DFT results

strontium yttrium tantalate (Sr2YTaO6) (space group #14), strontium on the yttrium site (SrY) by r2SCAN with HSE06 band edges => unpaired electrons (charge +1) 0.00, unpaired electrons (charge 0) 1, unpaired electrons (charge -1) 0.00
Al3N4Y (space group #8), oxygen incorporated on the nitrogen sublattice (ON), site 2a at 0.57 0 0.27 by r2SCAN with HSE06 band edges (remark: further charges may be stable) => unpaired electrons (charge +1) 0.00, unpaired electrons (charge 0) 1